DFT results

At the r2SCAN+rVV10 level, Cs3TaTe2S2 [Pnma] shows a formation energy from the elements of -1.3 eV per atom.
At the DFT-r2SCAN level, Fe5Ga [Cmmm] shows a net magnetization of 2.2 μB/atom.
According to DFT-r2SCAN, monoclinic CsTlBa2V2O8 [P21, no. 4] has a mass density of 5.56 g/cm3, an energy above the convex hull of competing phases of 2 meV atom⁻¹ and a cohesive energy per atom of 5.50 eV per atom.
At the r2SCAN+rVV10 level, trigonal ZrSnSi2Se6 [P312, no. 149] shows a B0 of 28 GPa.
According to DD-r2SCANH with spin-orbit coupling, Zn2SnGeP4 [I-4] has a DD-r2SCANH minimum direct gap minus fundamental gap of 0.16 eV.
At the DFT-HSE06 level, orthorhombic Cs2KCuSiTe4 [P212121, no. 19] (NM calculation) shows a calculated smallest direct band-gap energy Eg,dir of 2.19 eV and a mass density of 4.32 g/cm3.
At the r2SCAN+rVV10 level, the (0001) surface of ScMgAl2 [P3m1] shows a surface energy γ of 1.0 J/m².
According to r2SCAN+rVV10, monoclinic K5InSe4 (100) [P21/c, no. 14] has a surface energy γ of 0.3 J/m².